Simulation summary

compound, symmetry, case, theory, remark, result
amorphous In-Ga-Zn-O (In:Ga:Zn = 5:1:6), -, "O vacancy with one H 2.7 Å away (charge 0; as H on metal; the missing O was bonded to 1 In and 3 Zn; the metals nearest to the vacant site are Zn at 1.9 Å, Zn at 2.0 Å, In at 2.2 Å, Zn at 2.2 Å and Zn at 3.1 Å)", r2SCAN, not checked against measurements; a learned potential made the glass; it may ionize in a larger cell; this form is never the stable one in HSE06, "standard deviation of the full EPR spectrum due to In, Ga and H hyperfine splittings 47.0 mT; standard deviation σ of the entire In, Ga and H hyperfine pattern in ESR after removing the nucleus with the largest contribution 36.8 mT; spin PR (fraction of the ~160-atom supercell) 0.123"
Ni solute at the Σ9(114)[1-10] STGB in fcc Cu, -, "substituting for Cu 3.0 Å from the boundary plane, one solute atom per 1.08 nm²", r2SCAN, this method missed its lab check, E_seg relative to a substitutional site in bulk Cu (negative if bound) 0.01 eV
hydroxylated (-111) facet of m-HfO2 bearing 2.3 terminal and 2.3 bridging OH groups plus 2.3 adsorbed H2O per nm², -, "surface O atom (bonded to 3 Hf, and to Zr of the adsorbate; 1.4 Å below the adsorbate-free surface's top heavy atom) beside the adsorbed product of the step O-H* + Zr(NMe2)4 → O-Zr(NMe2)3* + HNMe2, coverage 0.76 per nm²", r2SCAN on r2SCAN+rVV10 geometries, the product may have lower forms, "ground-state q_Bader(O) -1.37 e; final-state Bader charge of O, including the core-hole charge -0.83 e"
Si–Br bond rupture by F⁻(aq) in the post-halogen-etch silicon model cluster Si(SiH3)3–Br, -, "no further explicit waters, etchant at 1 mol/L, direct path with no adduct", DLPNO-CCSD(T)/CBS//B3LYP-D4 plus ωB97M-V/SMD solvation, "this method missed its lab check; with so few waters the separated reactants lie too high, so the etchant seems too reactive", Gibbs free energy of the reactant complex relative to the separated reactants at 25 °C 17.2 kJ mol⁻¹; G(product complex) − G(separated reactants) at 25 °C -115.9 kJ mol⁻¹
M-phase (P21/c) ZrO2 (001) film with 6 layers of metal ions and vacuum on both sides, -, "2×1 cell, bare, doped with 1 Ge for Zr per 54 Å² cell, dopants in the second cation layer", r2SCAN+rVV10, not checked against measurements; the k-mesh can miss a band edge, IP (surface near the dopants) 8.08 eV; VBM depth below the far-side vacuum level 7.94 eV; depth of the conduction band minimum below the vacuum level of the face near the dopants 3.99 eV; electron affinity χ on the far side of the film 3.85 eV; theoretical bandgap energy (counting any surface states) 4.1 eV
otherwise clean Si0.5Ge0.5(001)-2×1 with its in-plane lattice constant fixed to that of Si (strain −2.0%), -, "reaction GaCH3* → Ga* + CH3* (decomposition of an adsorbed fragment; the group's CH3 moves to a surface Ge atom that is two bonds from its site) bridging the two atoms of one dimer (Si and Si), 2.36 nm² cell", transition-state theory on r2SCAN+rVV10, this method missed its lab check on barriers; one random arrangement of the alloy; the surface rearranged as it relaxed, "log10 k (s⁻¹) for barrier crossing from the initial state of the path, 400 °C 5.3; log10 k (s⁻¹) for barrier crossing from the initial state of the path, 600 °C 7.0; log10 k (s⁻¹) for barrier crossing from the initial state of the path, 800 °C 8.0; log10 k (s⁻¹) for barrier crossing from the initial state of the path, 1000 °C 8.7"
bulk SrF2, Fm-3m, etch reaction SrF2(s) + CF3COOH(g) → SrF(CF3COO)(g) + HF(g), RPBE//r2SCAN+rVV10, only r2SCAN+rVV10 has a lab check's verdict, overall energy of reaction per atom etched 2.84 eV
In-Ga-O in the amorphous phase (In:Ga at. ratio 1:5), -, "O atom (bonded to 1 In and 2 Ga; 3.42 Å from the defect) at interstitial H (charge +1; as a hydroxyl; nearest metals Ga at 2.4 Å, Ga at 2.5 Å, Ga at 2.7 Å, Ga at 2.7 Å and In at 3.5 Å)", HSE06 on r2SCAN geometries, such values missed their lab check; a learned potential made the glass; includes a lasting rearrangement of the glass, ¹⁷O quadrupole coupling constant (C_Q) 5.10 MHz
TiSi, No. 62, "Ge substitutional on Si (GeSi), rich limits set by the pure elements or spontaneous vacancies, ignoring other compounds", r2SCAN, not checked against measurements, "solution energy of Ge under Ti-rich conditions, relative to bulk Ge -1.21 eV; solution energy of Ge under Si-rich conditions, relative to bulk Ge 0.40 eV"
ZnSe, -, "Ge substitutional on Zn (GeZn), charge +2, no free-carrier scattering, 1e20 defects/cm³", PBEsol (partly with r2SCAN force constants) + T-matrix and Boltzmann transport, the same calculation in r2SCAN missed its lab check on dopants that give free carriers; the defect's scattering is probably a little low; the change in the bonds probably reaches beyond the atoms calculated, lattice thermal conductivity κL at 300 K for a boundary mean free path of 20 nm 3.25 W/m·K; lattice thermal conductivity κL at 300 K for a boundary mean free path of 100 nm 6.36 W/m·K; lattice thermal conductivity κL at 300 K for a boundary mean free path of 1000 nm 11.4 W/m·K
supported Ir_6 cluster on hydroxylated α-Al2O3(0001) at a bridging-OH density of 15.3 nm⁻², -, "lowest form found, unreacted with the surface", r2SCAN+rVV10, this method missed its lab check; the intact adatom is only metastable, energy gain per atom on clustering of isolated adatoms (positive if clustering is favourable) 3.07 eV; detachment energy of one atom to an isolated adatom 4.51 eV
vapor-phase conversion of ReCl5 and BH3 into ReHCl4 and BH2Cl by exchange of ligands, -, -, r2SCAN-D4//ωB97X-D3(BJ), not checked against measurements; strong spin-orbit coupling is left out, enthalpy change of the reaction at 298 K -33.4 kJ mol⁻¹
Pca21-phase Hf0.5Zr0.5O2 doped with 6.25% Gd and 3.12% Ge (cation-site basis) and containing 1.56% compensating O vacancies (O-site basis), -, "stress-free, one quasi-random Zr15Hf14Gd2GeO63 cell, single domain, axis 1 the long one and 3 along the polarization as counted from fluorite", HSE06, not checked against measurements, 31 component of the piezoelectric stress tensor e -1.37 C/m2; 32 component of the piezoelectric stress tensor e -1.23 C/m2; 15 component of the piezoelectric stress tensor e -0.09 C/m2; 24 component of the piezoelectric stress tensor e 0.63 C/m2
bilayer of ZrSSe (S-Zr-Se from the bottom) on ZrSSe (Se-Zr-S from the bottom) in AcB AcB stacking, -, "sites lettered from the bottom, anions in capitals", rev-vdW-DF2, not checked against measurements; sensitive to the choice of valence shells, energy above the AcB CbA stacking -28.24 meV per unit cell; vertical distance between the nearest atomic planes of adjacent layers 2.923 angstrom
bare CaO(100), -, "reaction Ca* + MoF6(g) → [1 Mo in Ca's place, with 4 F adsorbed]* + CaF2(g) at a top Ca atom (originally bonded to 5 O), 1.37 nm² cell", rev-vdW-DF2//r2SCAN+rVV10, not checked against measurements, calculated reaction energy of the conversion reaction -4.31 eV
HfZrO4, No. 7, "Ga–Ga complex (GaHf–GaHf), polar orthorhombic phase, Hf and Zr in alternate (001) planes, charge -2, atom: Ga with 6 O at 1.92 to 2.26 Å, part of the defect", HSE06 ΔSCF on r2SCAN geometries, "such values missed their lab check, which had only other elements", Ga 2p core-level binding energy shift relative to substitutional Ga on the Hf site in charge state -1 -0.45 eV